TiNiPd2 in No. 123, pressurized to 9 GPa
functional: hybrid DFT (HSE06)
density of states within about 0.2 eV of the Fermi level: 0.256 states/eV per atom
mean Fermi velocity: 3.350 10⁵ m/s

TaPt2 in No. 71
functional: DFT (PBEsol)
density of states within about 0.2 eV of the Fermi level: 0.507 states/eV per atom
mean Fermi velocity: 6.221 10⁵ m/s
shear modulus (Hill average): 121.7 GPa
Young's modulus (Hill average): 319.5 GPa
Drude plasma energy (mean over directions): 6.075 eV
resistivity times mean free path, ρλ (mean over directions): 9.261 10⁻¹⁶ Ω m²